Computed values

r2SCAN ΔSCF on r2SCAN+rVV10 geometries predicts that a surface Al atom (bonded to F and 4 O, and to Cl of the adsorbate; 1.8 Å below the adsorbate-free surface's top heavy atom) beside intact adsorbed SiH2Cl2 on non-crystalline Al2O3 carrying 7.2 fluorine atoms per nm² of surface (adsorption density 0.90 nm⁻²) (remark: its lab check passed, but had no case like this; one small patch, and a learned potential made the glass; the surface is metastable, as it has a lower form; its calibration, in a metal, may not carry over) has an Al 2p3/2 core-level binding energy (CLBE, from the surface's pre-adsorption vacuum level, aligned to one measured peak) of 81.92 eV.